hybrid DFT (HSE06) run on VMo2TaSe8 (P3m1, trigonal), -0.75% strain applied along the [11-20] axis finished: magnetic moment = 0.13 μB/atom
MS0 run on Sc3CoAg2 (P4/mmm), +0.75% biaxial strain in the (001) plane finished: magnetic moment = 0.10 μB/atom
HSEsol run on Fe5Co2Ni5 (C2/m, monoclinic), +1.12% shear, axes [010] and [001] finished: magnetic moment = 1.88 μB/atom
DFT (PBEsol) run on FeCo2Pb (Fm-3m), on the lattice of FeCo2Ga finished: magnetic moment = 1.20 μB/atom
DFT (PBEsol) run on SrRuFeO6 (P-31c, trigonal) (remark: doubtful) finished: magnetic moment = 0.00 μB/atom
DFT (r2SCAN) run on NaCrF6 (Fm-3m, cubic), in the unit cell of NaMoF6 finished: magnetic moment = 0.12 μB/atom
DFT (r2SCAN) run on CoNi2 (C2/m, monoclinic), -2% strain applied along the [010] axis finished: magnetic moment = 1.06 μB/atom
HISS run on BaGd2Te3 (C2/m, monoclinic) finished: magnetic moment = 0.00 μB/atom
DFT (r2SCAN) run on Ti2WPt3 (P3m1, trigonal), under 12 GPa finished: magnetic moment = 0.26 μB/atom
DFT (r2SCAN) run on MoF3 (Pm-3m) finished: magnetic moment = 0.75 μB/atom
SCAN run on CoCuAs (P4/nmm) finished: magnetic moment = 0.15 μB/atom
DFT (r2SCAN) run on WV3C2N2 (P-6m2, hexagonal) finished: magnetic moment = 0.31 μB/atom
DFT (PBEsol) run on NbCo4Ru5 (P4/mmm) finished: magnetic moment = 0.30 μB/atom
r²SCAN-L run on UAu2 (Cmmm, orthorhombic), ε_biax = +3% in the (001) plane finished: magnetic moment = 0.00 μB/atom
DFT (r2SCAN) run on Mn2Rh3Sb (P-3m1, trigonal), ε_biax = +1.5% in the (0001) plane finished: magnetic moment = 1.67 μB/atom
DFT (r2SCAN) run on SrInVF6 (P312, trigonal) finished: magnetic moment = 0.22 μB/atom